First-principles data

Formula  Symmetry  Case  Theory  Remark  Result
ordered In0.25Al0.75P  P-43m, #215  Cr_In, an ordered alloy  DD-RSH-CAM  this method missed its lab check on levels  free-to-bound emission linewidth at room temperature (electron capture in charge state 0) 0.30 eV
ordered Mg0.25Zn0.75Se  P-43m, #215  Sb_Zn, an ordered alloy  hybrid DFT (HSE06)  -  PL band width W(300 K) for hole capture by the 0 state 0.48 eV